Calculated properties

According to PBE0-D3(BJ), the gas-phase reaction SiF3CH3 → SiF3CH2 + H (remark: not checked against measurements) has a reaction enthalpy at 298 K of 419.7 kJ/mol and a molar reaction entropy at 298 K, 1 bar of 135 J/(mol K).